Computed values

With r²SCAN+SOC, we obtain for CaZr2Pt2 (I4/mmm) an E_form of -0.92 eV per atom. With PET-OMAD-S (machine-learned potential), we obtain for MgSrNI (P63mc, No. 186) an E_form of -0.99 eV per atom. With r²SCAN, we obtain for Ca2CuO2Cl (R-3m) an E_form of -2.44 eV per atom. Calculations on Ta3ZrTi2N6 (P4/mmm) with r²SCAN yield an E_form of -1.47 eV per atom. With PBEsol, we obtain for CsRbPb2STe2 (Cm) an E_form of -0.66 eV per atom. Calculations on SnSc2 (I4/mmm, No. 139) with PBEsol yield an E_form of -0.46 eV per atom. Calculations on Al4In2Sb3As3 (P3m1, No. 156) with N12 yield an E_form of -0.06 eV per atom. With PET-MAD-S 1.6 (machine-learned potential), we obtain for AlCuAg (Ama2, No. 40) an E_form of -0.09 eV per atom. Calculations on SiGeO4 (P1, No. 1) with LDA (remark: doubtful: it includes the strain energy of another functional's geometry) yield an E_form of -2.48 eV per atom. Calculations on PtVS3Te (P3m1, No. 156) with SCAN (remark: doubtful: it includes the strain energy of another functional's geometry) yield an E_form of -0.64 eV per atom. Calculations on AgLi2AsS4 (I-42m, No. 121) with optPBE-vdW yield an E_form of -0.70 eV per atom. Calculations on TiTaSi2 (Amm2, No. 38) with r²SCAN+SOC yield an E_form of -0.63 eV per atom.